Calculated properties

transition-state theory on optB88-vdW//r²SCAN+rVV10 (no better than guessing on published processes) gives the initial uptake of tricarbonyl(trimethylenemethane)ruthenium after the inhibitor bis(dimethylamino)dimethylsilane (100 Pa; a layer with a one-molecule gap in each cell wherever it stays, which leaves SiOCH with none) on bare Ru(0001) surface versus a methylated amorphous SiO$_{2}$ surface used to model SiOCH, with 2.8 Si-CH$_{3}$ and 1.4 OH per nm² (p$_{precursor}$ = 10 Pa) (remark: r2SCAN+rVV10 missed its lab check on sticking probabilities; first steps on ideal surfaces, not a film's selectivity; one patch of a glass that a learned potential made; the limits are for a further step that takes 1 s or no time; the slab may have a lower form; this approach missed its lab check on selectivity; uptake on Ru(0001) may be too high; uptake on SiOCH may be too low) a lower limit of log10 of the uptake rate on Ru(0001) over that on SiOCH (250 °C) of 7.5, a lower limit of log10 of the uptake rate on Ru(0001) over that on SiOCH (350 °C) of 7.0, a upper limit of log10 of the uptake rate on Ru(0001) over that on SiOCH (250 °C) of 9.1 and a upper limit of log10 of the uptake rate on Ru(0001) over that on SiOCH (350 °C) of 10.5.